Simulation summary

crystal & case & functional & remark & C_Q(⁷¹Ga) [MHz] \\
\hline
low-density amorphous InGaZnO4 (5.24 g/cm³) & Ga atom (bonded to 4 O; 3.35 Å from the defect) at interstitial H (charge -1; as H on metal; nearest metals Zn at 1.7 Å, Zn at 1.8 Å, Ga at 3.3 Å, In at 3.5 Å and In at 3.6 Å) & LAK on r²SCAN geometries & such values missed their lab check; a learned potential made the glass; usually not the lowest form at this charge; includes a lasting rearrangement of the glass; the sign means little, as η is near 1 & 14.6 \\